Formula  Symmetry  System  Theory  Remark  Work function [eV]  observed
PdAl  -  (001)-oriented slab, roughly 7 angstroms thick  PBE  -  4.43  -
(001) TiSi2-type titanium digermanide surface  -  11.0 Å thick  PBE  -  4.09  -
(11-20) MnNiAl surface  P6$_{3}$/mmc  4.1 Å thick  LDA  -  4.67  -
(010) monoclinic dicopper tin trisulfide surface  -  5.7 Å thick  PBEsol  doubtful  4.93  -
Cu3Ni  Pm-3m  (111) surface, 8.2 Å film  PBEsol  -  4.97  -
(10-10) AuCuIn$_{2}$ surface  P-3m1  3.6 Å thick  AM05  -  3.85  -
AlGa$_{3}$P$_{2}$Br$_{2}$  -  2D sheet  PBEsol+SOC  -  5.30  -
(11-20) La$_{3}$ScGe$_{3}$ surface  P-6m2  4.7 Å thick  r2SCAN  -  2.83  -
(0001) Fe$_{3}$Ni$_{2}$ surface  R-3m  8.1 Å thick  r2SCAN  -  3.65  -
1T-cobalt ditelluride  -  2D sheet, 1 layer thick  LDA  -  5.08  -
CoPt  -  (001)-oriented slab, film thickness ca. 9 Å, Miller–Bravais indices {10-10} in the hexagonal parent, Si substitution at the outermost Pt positions  PBEsol  -  5.06  -
MnP-type NiSi  Pnma  (100) surface, 12.7 Å film  LDA  -  4.92  NiSi (Pnma): work function = 4.82 eV
W6C5  C2/m  (110) surface, 4.4 Å film  PBE  -  4.31  -
β-AuSe  C2/m  (010) surface, 7.5 Å film  PBE  -  4.77  -
NbSnS4  P2/m  sheet, 2 layers  PBE  -  5.84  -
CoCu  P-6m2  (11-20) surface, 4.9 Å film  PBEsol  -  4.54  -